Calculated properties

Crystal, Symmetry, Case, Theory, Remark, E_form [eV], experiment
LiBC₅, Amm2, "neutral B self-interstitial, 28 atoms per supercell, pure elements as reference", rSCAN, doubtful: it includes the strain energy of another functional's geometry, 4.18, -
SnGe6Si, P3m1, "neutral Ge interstitial, 32-atom cell, from the pure elements", MACE-MPA-0 (machine-learned potential), -, 2.19, -
WIrO₆ (tungsten iridium oxide), P4/mmm, "neutral vacant W site, 32 atoms per supercell, pure elements as reference", GGA-PBE, -, 14.30, -
alpha-GeTe, R3m, "neutral Te vacancy, under +1.6% of biaxial strain in the (0001) plane, 32-atom cell, Ge-rich", GGA-PBE, doubtful: it includes the strain energy of another functional's geometry, 1.40, -
Mg₂SrCS, P3m1, "neutral vacant S site, 30 atoms per supercell, pure elements as reference", DFT-LDA, doubtful: it includes the strain energy of another functional's geometry, 4.38, -
Bi₃SbS₆, -, "neutral vacant Bi site (site 3 of 3) in a sheet, 30 atoms per supercell, pure elements as reference", GGA-PBE, -, 2.80, -
hcp Hf, -, "neutral H in an interstitial position, 36 atoms per supercell, pure elements as reference", SevenNet-0 (machine-learned potential), -, -0.64, -
Ge₃SSeTe, P3m1, "neutral vacant Se site, 24 atoms per supercell, pure elements as reference", DFT-LDA, -, 2.34, -
calcite-type GaBO₃, -, "neutral antisite B on the Ga sublattice, 40 atoms per supercell, pure elements as reference", MACE-MPA-0 (machine-learned potential), -, 1.77, -
TaSiC₂, P6₃mc, "neutral vacant Si site, 32 atoms per supercell, pure elements as reference", GGA-PBEsol, -, 4.52, -
TaMoSe₄ (tantalum molybdenum selenide), P6̄m2, "neutral vacant Mo site, 24 atoms per supercell, pure elements as reference", PBE+D3(BJ), -, 5.06, -
Sn₂Ge₅Si₅, Pm, "neutral vacant Ge site (site 3 of 5), 24 atoms per supercell, pure elements as reference", r²SCAN, doubtful: it includes the strain energy of another functional's geometry, 2.77, -
Ta₃TiC₄ (tantalum titanium carbide), Cmmm, "neutral antisite Ti on the Ta sublattice (site 2 of 2), 32 atoms per supercell, pure elements as reference", GGA-PBEsol, -, -0.74, -
TiNbGe₄ (titanium niobium germanide), F222, "neutral O in an interstitial position, 36 atoms per supercell, pure elements as reference", GGA-PBEsol, -, -0.18, -
SiGe, P1, "neutral Ge-on-Si antisite (site 1 of 5), 30-atom cell, Ge-rich", r²SCAN, -, 0.04, -
Ti₂TaVSi₄ (titanium tantalum vanadium silicide), Pmm2, "neutral vacant Ta site, 32 atoms per supercell, pure elements as reference", RPBE, doubtful: it includes the strain energy of another functional's geometry, 1.41, -
w-BN, -, "neutral vacant B site, +1.5% biaxial (0001) strain, 36-atom supercell, B-rich conditions", GGA-PBEsol, -, 7.99, -
ordered Sn₀.₅Ge₂.₅N₄, Pm, "neutral Sn self-interstitial, 28 atoms per supercell, pure elements as reference", r²SCAN, -, 3.51, -
Ni-Cu compound Ni₂Cu, P3̄m1, "neutral antisite Ni on the Cu sublattice, 27-atom supercell, Ni-rich conditions", PET-OMat-S (machine-learned potential), -, 0.08, -
GaAs (gallium arsenide), Cmc2₁, "neutral H in an interstitial position, +1% biaxial (101̄0) strain, 32-atom supercell, As-rich conditions", GGA-PBEsol, -, 1.57, -
TiSiC2, R3m, "neutral C vacancy (next to 3 Si and 1 Ti), under -1% of biaxial strain in the (0001) plane (on the ordered crystal's own axes), 64-atom cell, from the pure elements", PET-MAD-S 1.6 (machine-learned potential), -, 1.80, -
ordered BaHf₀.₅Zr₀.₅O₃, P4/mmm, "neutral vacant Hf site, 40 atoms per supercell, pure elements as reference", DFT-LDA, doubtful: it includes the strain energy of another functional's geometry, 17.53, -
In₄Ga₃As₇ (indium gallium arsenide), Cm, "neutral vacant In site (site 2 of 4), 42 atoms per supercell, pure elements as reference", DFT-LDA, doubtful: it includes the strain energy of another functional's geometry, 3.18, -
Ga₂NAs, R3m, "neutral H in an interstitial position, 28 atoms per supercell, pure elements as reference", SevenNet-0 (machine-learned potential), -, -0.75, -
GeSi₂N₄, Cc, "neutral antisite Si on the Ge sublattice, 28 atoms per supercell, pure elements as reference", DFT-LDA, doubtful: it includes the strain energy of another functional's geometry, -2.46, -
Cu, Fm-3m, "neutral Cu vacancy, 27-atom cell, from the pure elements", PET-OMAD-S (machine-learned potential), -, 1.20, Cu (Fm-3m): vacancy formation energy = 1.28 eV (monovacancy)
ordered PtNiGe₀.₅Si₁.₅, Pm, "neutral vacant Si site (next to 2 Ni, 4 Pt and 2 Si), 32 atoms per supercell, pure elements as reference", MACE-MPA-0 (machine-learned potential), -, 1.56, -
Pt10AuAlP2, Pmmm, "neutral P vacancy, 28-atom cell, from the pure elements", GGA-PBE, -, 2.80, -
CoNi3Si8, Cmmm, "neutral Si vacancy (next to 4 Ni), 24-atom cell, from the pure elements", r²SCAN, doubtful: it includes the strain energy of another functional's geometry, 1.41, -
WTaO₄ (tungsten tantalum oxide), P4̄2₁m, "neutral vacant O site (next to 2 Ta and 1 W), 24 atoms per supercell, pure elements as reference", revPBE, doubtful: it includes the strain energy of another functional's geometry, 5.41, -
AgCu3As4S4, Pm, "neutral S vacancy (site 2 of 4), 24-atom cell, from the pure elements", BLYP, doubtful: it includes the strain energy of another functional's geometry, 1.50, -
Hf₄C₃N, Pm3̄m, "neutral antisite N on the C sublattice, 32 atoms per supercell, pure elements as reference", GGA-PBE, -, -1.69, -